Computed values

tetragonal Fe6ZnGe (P4/mmm), +0.8% (001) biaxial strain / PBEsol+SOC / density of states within about 0.2 eV of the Fermi energy 0.517 states/eV per atom / maximum local spin moment 2.451 μ_B / maximum absolute m_orb over all atomic sites 0.063 μ_B
tetragonal TiNi4 (I4/m) / r2SCAN / density of states within about 0.2 eV of the Fermi energy 1.240 states/eV per atom
B2 RuAl, -4.5% strain along the [111] axis, no transverse cell relaxation / r²SCAN-L / density of states within about 0.2 eV of the Fermi energy 0.746 states/eV per atom / average Fermi velocity 5.738 10⁵ m/s / intraband plasma frequency ωp (isotropic average) 7.982 eV / ab-plane unscreened plasma frequency 7.936 eV / Drude ħω_p (c-axis component) 8.074 eV / orientationally averaged ρλ figure of merit 5.517 10⁻¹⁶ Ω m²
MoRhCu2 (P4/mmm) / WC / density of states within about 0.2 eV of the Fermi energy 1.204 states/eV per atom / average Fermi velocity 2.916 10⁵ m/s
tetragonal LaNiGe (I41md) / optB86b-vdW / density of states within about 0.2 eV of the Fermi energy 0.754 states/eV per atom
tetragonal NbAu3 (P4/mmm) / LDA / density of states within about 0.2 eV of the Fermi energy 0.538 states/eV per atom / average Fermi velocity 6.368 10⁵ m/s
rhombohedral Hf2Mn3Ga (R-3m), +1% (0001) biaxial strain / HSE06 / density of states within about 0.2 eV of the Fermi energy 0.474 states/eV per atom / E_strain 3.554 meV atom⁻¹ / mean in-plane stress σ∥ (positive = tensile) 3.932 GPa
monoclinic NbTiSi4 (C2/m) / HSE06 / density of states within about 0.2 eV of the Fermi energy 0.379 states/eV per atom